Simulation summary

Q: What does GGA-PBEsol give for AlInCu2Se4 (I-4)?
A: The energy of formation is -0.50 eV/atom.

Q: What does vdW-DF-C09 give for MgYPt2Si2 (P-3m1) (remark: doubtful: it includes the strain energy of another functional's geometry)?
A: The energy of formation is -0.96 eV/atom.

Task: estimate the PET-OMat-S (machine-learned potential) result for CuBaAs (P-6m2).
Answer: energy of formation -0.74 eV/atom

Q: What does LAK give for Cd4ZnSeTe4 (Imm2) (remark: doubtful: it includes the strain energy of another functional's geometry)?
A: The energy of formation is -0.63 eV/atom.

Q: What does r2SCAN+rVV10 give for BiCaS2Br (C2/m)?
A: The energy of formation is -1.52 eV/atom.

Task: estimate the DFT-LDA result for Ga7P3As3Sb (R3m) (remark: doubtful: it includes the strain energy of another functional's geometry).
Answer: energy of formation -0.29 eV/atom

Task: estimate the HSE result for wurtzite GaSb (remark: doubtful: it includes the strain energy of another functional's geometry).
Answer: energy of formation -0.24 eV/atom
In the lab, GaSb (F-43m) shows a formation enthalpy of -41.8 kJ/mol (298 K).

Task: estimate the DFT-LDA result for Ta2Ca3O8 (R-3m) (remark: doubtful: it includes the strain energy of another functional's geometry).
Answer: energy of formation -3.23 eV/atom

Q: What does HSE give for CdMg2O3 (Cmcm) (remark: doubtful: it includes the strain energy of another functional's geometry)?
A: The energy of formation is -2.14 eV/atom.

Task: estimate the r²SCAN result for CuPd2V (I4/mmm).
Answer: energy of formation -0.24 eV/atom

Q: What does r²SCAN give for TaFeIrZn (F-43m)?
A: The energy of formation is -0.30 eV/atom.

Task: estimate the PET-OMAD-S (machine-learned potential) result for Al7Cu (P-1).
Answer: energy of formation 0.00 eV/atom